First-principles data

crystal, case, functional, remark, result
gas-phase reaction CH3C(O)OH + SiF(OSiH3)3 → HF + Si(OSiH3)3(OC(O)(CH3)), second reactant: a molecular model of a fluoride; surface modeled: silica, ωB97M-V//ωB97X-D3(BJ), not checked against measurements, activation enthalpy at 298 K relative to the separated reactants on the singlet surface 44.2 kJ/mol
"hydroxylated α-Al2O3(0001), with 15.3 bridging OH per nm²", "Cl atom (in Cl3Si; bonded to Si; accepting an H bond from O; one of 3 alike) of the adsorbed product of the step O-H* + SiCl4 → O-SiCl3* + HCl, coverage 0.73 per nm²", r2SCAN ΔSCF on r2SCAN+rVV10 geometries, "its lab check passed, but had no case like this; the product may have lower forms", binding energy Eb of the chlorine 2p3/2 level with respect to the vacuum level of the surface without adsorbates (calibrated to one measured line) 204.63 eV
wurtzite AlN with Mg on 6.25% of the cation sites and W on 2.08% of the cation sites, "stress-free, one quasi-random Al44Mg3WN48 cell, single domain", r2SCAN, not checked against measurements, "piezoelectric coefficient e33 1.61 C/m2; piezoelectric coefficient e31 -0.58 C/m2; piezoelectric coefficient e15 -0.28 C/m2; thin-film piezoelectric stress constant e31,f (clamped) -1.09 C/m2"
gas-phase reaction Pd(Me-amd)2 + H2O → Pd(OH)(Me-amd) + HMe-amd, "Me-amd: N,N'-dimethylacetamidinato", ωB97M-V//PBE0-D3(BJ), not checked against measurements; the saddle lies below the separated products; the barrier from the reactants' complex may be much higher, "HTS − ΣH(separated reactants) at 298 K, one step 34.6 kJ/mol; one-step Gibbs free energy barrier at 298 K and 1 bar relative to the separated reactants 78 kJ/mol; one-step Gibbs free energy barrier at 500 K and 1 bar relative to the separated reactants 108 kJ/mol; one-step Gibbs free energy barrier at 700 K and 1 bar relative to the separated reactants 136 kJ/mol"
rutile TiO2 supercell (8 formula units) with 1 Hf substituting for Ti, "(001) epitaxial film at a biaxial misfit strain of +2%, C2 phase", LDA, not checked against measurements, strain-induced energy change ΔE from the zero-stress state 28.0 meV per formula unit; mean biaxial stress (negative if compressive) 6.7 GPa
"freestanding HfO2 membrane with (011) faces and 10 cation layers, derived from the polar oIII polymorph (Pca2_1)", "without surface passivation, polar axis along [001]", LDA on r2SCAN+rVV10 geometries, not checked against measurements; includes the effect of the field from its faces' net charge; it may have no barrier to the lower form; only metastable, "surface excess energy per unit area relative to the parent crystal, averaged over both sides 2.087 J m-2; total energy relative to the bulk m-phase (P21/c) 532.3 meV per cation"
bare monoclinic WO3(001), "reaction MoO2Cl2 → MoO2Cl* + Cl* (dissociative adsorption), cell cross-section 1.08 nm² parallel to the surface", HSE06-D3(BJ)//r2SCAN+rVV10, not checked against measurements, reactant adsorption energy (negative if bound) -1.03 eV; reaction energy relative to the separated reactants -0.56 eV
"Si(100)-(2×1), with one H on each dimer atom", "reaction Si-H* + Ru(PhEt)(Et-chd) → Si-Ru(PhEt)(Et-chd·H)* (Ru(PhEt)(Et-chd) = (1-ethyl-1,4-cyclohexadiene)(ethylbenzene)ruthenium), 1.18 nm² cell", r2SCAN+rVV10, this method missed its lab check on barriers; a lower path may exist; crowded by its periodic images, reaction barrier from the adsorbed state 1.37 eV; ΔETS (vs. separated reactants) 0.74 eV